DFT results

- Ni(iPr-dad)2 adsorbed on Al/Ni-terminated NiAl(110) precovered with 12.2 Al per nm², 1.64 nm² cell, iPr-dad: 1,4-diisopropyl-1,4-diazabutadiene: r2SCAN+rVV10//rev-vdW-DF2 (remark: the same calculation in rev-vdW-DF2 missed its lab check on clean surfaces) adsorption energy E_ads (negative = bound) -1.24 eV
- reaction Ru(cod)(CO)3(g) + 11 O2(g) → Ru(s) + 8 CO2(g) + 3 CO(g) + 6 H2O(g), cod: 1,5-cyclooctadiene: CCSD(T) with measured sublimation enthalpies ΔH_298K for the reaction -47.55 eV
- SnO2 (P42/mnm) with Sb on 4.17% of the Sn sites (1.1×10²¹ cm⁻³), periodic array of neutral dopants, at the undoped r2SCAN lattice, no spin-orbit coupling: HSE06 on r2SCAN geometries (remark: this method missed its lab check) ΔEBM (pristine host, rigid-band model, equal electron density) 1.510 eV, rigid-band conductivity effective mass of the pure host at the same free-electron density 0.386 m0, rigid-band unscreened plasma energy of the pristine host at equal electron density 2.03 eV
- amorphous In-Zn oxide (In:Zn = 1:2), H atom (neighbours Zn at 1.77 Å (which has 4 O), Zn at 1.81 Å (5 O), Zn at 1.94 Å (4 O); nearest O at 2.25 and 2.30 Å) with the most spin in its sphere at interstitial H (charge 0; as H on metal; nearest metals Zn at 1.8 Å, Zn at 1.8 Å, Zn at 1.9 Å, Zn at 2.8 Å and In at 3.2 Å): LAK on r2SCAN geometries (remark: a learned potential made the glass; this form is never the stable one in HSE06) s-channel spin population in the atom's projector augmented-wave sphere 0.187 electrons
- pristine Mo(110), reaction [C4H7O]* + Mo(NtBu)2(NMe2)2 → NMe2* + [C4H7O]Mo(NtBu)2(NMe2)* (Mo(NtBu)2(NMe2)2 = bis(tert-butylimido)bis(dimethylamido)molybdenum) at a full inhibitor layer of butanal (bound by butanal → C4H7O* + ½ H2; 5.9 per nm²), less one molecule per cell,, slab cell with a surface area of 1.54 nm²: optB88-vdW//r2SCAN+rVV10 (remark: not checked against measurements; from a constrained structure, not a true saddle) ΔETS (vs. separated reactants) 4.52 eV, energy barrier with respect to the adsorbed state 5.53 eV
- Al(C2H5)(acac) adsorbed on Al-terminated RuAl(100), acac: acetylacetonate: rev-vdW-DF2 net Bader charge of the adsorbate -1.18 e, adsorbate-induced work function change, one adsorbate per 1.61 nm² 0.02 eV, top harmonic vibrational frequency of the adsorbed species 3048 cm^-1
- a free-standing (011) film of 8 cation layers cut from polar orthorhombic (Pca21) Hf0.5Zr0.5O2, polar axis c, Hf and Zr in alternate planes, with 4 H2O taken up on each face per 37 Å² cell: r2SCAN on r2SCAN+rVV10 geometries (remark: not checked against measurements) energy of the parent bulk crystal relative to the bulk monoclinic (P21/c) phase 54.6 meV per cation
- non-crystalline HfO₂ with 6.7 surface OH groups per square nanometer, reaction O-[C6H15Si]* + HfCp(NMe2)3 → O-Hf(C5H5)(NMe2)2* + [C6H15Si]NMe2 (HfCp(NMe2)3 = (cyclopentadienyl)tris(dimethylamido)hafnium) at a full inhibitor layer of butyl(dimethylamino)dimethylsilane (bound by SiMe2(nBu)(NMe2) + H* → SiC6H15* + C2H7N; 2.5 per nm²), less one molecule per cell,, supercell area 1.19 nm², p_gas = 10 Pa: transition-state theory on HSE06-D3(BJ)//r2SCAN+rVV10 (remark: not checked against measurements; from a constrained structure, not a true saddle; one patch of a glass that a learned potential made; with estimated vibrations) common logarithm of the forward reaction rate coefficient (per second, from the adsorbed state) at 250 °C -27.1
- gas-phase electron-impact dissociative ionization AlCl₃(AsH₃) + e⁻ → Cl⁺ + AlCl₂(AsH₃) + 2e⁻: ωB97M-V//ωB97X-D3(BJ) (remark: not checked against measurements) thermochemical threshold Eth(0 K) 18.24 eV
- reaction RhCp(CO)* → Rh(CO)* + (Cp)* on Si-terminated MnP-type RhSi(011) (axes b < a < c): r2SCAN+rVV10//rev-vdW-DF2 (remark: the same calculation in rev-vdW-DF2 missed its lab check; a much lower path may exist; DFT didn't follow the whole path) ETS − EIS, with the adsorbed reactant as initial state 1.35 eV
- tetragonal (P42/nmc) ZrO2 with Si on 6.25% of the cation sites and uncompensated vacancies on 1.56% of the O sites, stress-free, one quasi-random Zr30Si2O63 cell: r2SCAN+rVV10 (remark: not checked against measurements) shortest axis of the pseudocubic unit cell 5.060 Å, median of the three pseudocubic lattice parameters 5.067 Å, longest pseudocubic lattice constant 5.181 Å
- IGZO [P2/m], Mn(Ga), cation-ordered structure, total magnetic moment 3 μB for q = +1 and 4 μB for q = 0: DD-r2SCAN (remark: such values missed their lab check) vertical PL energy, conduction band electron captured by the defect at q = +1 1.28 eV, vertical photoionization energy for electron emission from charge state 0 3.88 eV, vertical PL energy, valence band hole captured by the defect at q = 0 0.20 eV, vertical photoionization energy for hole emission from charge state +1 2.80 eV
- Pt substituting for one Co atom at a depth of 3.0 Å in Co/Si-terminated CoSi(100): RPBE on rescaled rev-vdW-DF2 geometries (remark: the same calculation in rev-vdW-DF2 missed its lab check on pure metals) E_seg (vs. equivalent site 4.3 Å deep, negative when this site is preferred) -0.13 eV
- Br atom loss from gaseous SeBr₂ to form SeBr: B2GP-PLYP-D3(BJ)//ωB97X-D3(BJ) (remark: not checked against measurements) bond dissociation energy (BDE) at 0 K 1.95 eV
- dissociation of adsorbed C₂H₂ into 2 adsorbed CH on Rh(111) at an I precoverage of 4.0 nm⁻², lateral cell area: 1.01 nm²: r2SCAN+rVV10//rev-vdW-DF2 (remark: not checked against measurements; the slab's lower magnetic state isn't used) ΔEr (each adsorbed species calculated separately) -0.58 eV
- dissociative electron attachment to gas-phase IrOI₂ yielding IrOI⁻ + I: ωB97M-V//ωB97X-D3(BJ) (remark: not checked against measurements; includes a large, rough spin-orbit shift; a ground state's spin is unsure) thermochemical threshold Eth(0 K) -0.65 eV
- gaseous RuCp(SiH3)(CO)2⁺, doublet, cation of: dicarbonyl(cyclopentadienyl)(silyl)ruthenium: ωB97X-D3(BJ) shortest distance from the central ruthenium atom to a ligand carbon atom 1.939 Å, longest centre–ligand distance r_max(Ru–C) 2.230 Å, distance between the ruthenium and silicon atoms 2.445 Å, angle C-Ru-C 99 °, ∠(C–Ru–Cp)_min 130 °, maximum C–Ru–Cp angle 131 °
- HfNi₂Si₂ [I4/mmm], r2SCAN-relaxed structure: HSE06 + Boltzmann transport with a constant relaxation time (remark: the same calculation in r2SCAN missed its lab check on Hall coefficients for a constant mean free path) ordinary Hall coefficient for B ∥ a and ωcτ ≪ 1 at 295 K (RH < 0 for electrons) 1.31 ×10⁻¹⁰ m³/C, 295 K low-field ordinary Hall coefficient (B along c, electrons negative, holes positive) 0.326 ×10⁻¹⁰ m³/C, low-field ordinary Hall constant at 295 K, averaged over field directions (positive if hole-like) 0.980 ×10⁻¹⁰ m³/C
- amorphous SiO2 with 4.1 OH per nm², reaction PH2(tBu) → C4H10P* + H* (by P-H scission, with the H going to the surface's O, opening one of the surface's Si-O bonds; PH2(tBu) = (tert-butyl)phosphine), 1.45 nm² cell, gas at 10 Pa: transition-state theory on ωB97M-V//r2SCAN+rVV10 (remark: r2SCAN+rVV10 missed its lab check on sticking probabilities; a lower path may exist; one patch of a glass that a learned potential made; the slab has a lower form; with estimated vibrations) Arrhenius parameter Ea for the rate constant from the adsorbed state at 250 °C 2.70 eV, common logarithm of the forward reaction rate coefficient (per second, from the adsorbed state) at 250 °C -14.8, log10 of the reverse rate constant in s⁻¹ at 250 °C 0.1, log10 of the forward rate per site in s⁻¹ at 250 °C, ignoring the reverse reaction -20.2
- bare W(110), reaction [C2H5S]* + Hf(NMe2)4 → NMe2* + [C2H5S]Hf(NMe2)3 (Hf(NMe2)4 = tetrakis(dimethylamido)hafnium) at a full inhibitor layer of diethyl sulfide (bound by Et2S → C2H5S* + C2H5*; 2.7 per nm²), less one molecule per cell,, 1.48 nm² cell, gas at 10 Pa: transition-state theory on optB88-vdW//r2SCAN+rVV10 (remark: not checked against measurements; from a constrained structure, not a true saddle; the products lie above the transition state; with estimated vibrations) log10 of the site-normalised net rate (s⁻¹) at 150 °C, parallel reactions not considered -9.6, log10 of the site-normalised net rate (s⁻¹) at 250 °C, parallel reactions not considered -9.1, log10 of the site-normalised net rate (s⁻¹) at 350 °C, parallel reactions not considered -8.7
- Ir ad-cluster of 3 atoms on Co(0001), lowest-energy flat-lying configuration: RPBE r_min(Ir-Ir) within the cluster 2.54 Å, min. distance to a surface cobalt atom 2.36 Å, Q_Bader of the cluster -1.11 e, Σm_Hirshfeld over the cluster atoms (spin only) 3.0 μB, adhesion energy from a single-point free-cluster reference at the supported geometry (positive if bound) 9.56 eV
- TeH(NCO) → TeH + NCO (gas phase): CCSD(T)//ωB97X-D3(BJ) (remark: not checked against measurements) bond dissociation energy (BDE) at 0 K 2.43 eV
- decomposition of surface-bound BHF₂ to surface-bound BHF and fluorine adatom on Ir(211): harmonic transition-state theory on RPBE//rev-vdW-DF2 (remark: only an estimate, as no saddle converged) log10 of the reverse rate constant in s⁻¹ at 300 °C, per site at unit coverages 10.3, log10 γ at 300 °C, γ = reaction probability per gas-surface collision -8.5
- gaseous La(iPrCp)2, name: bis(isopropylcyclopentadienyl)lanthanum: ωB97X-D3(BJ) shortest distance from the central lanthanum atom to a ligand carbon atom 2.757 Å, longest centre–ligand distance r_max(La–C) 2.771 Å, iPrCp-La-iPrCp angle 133 degrees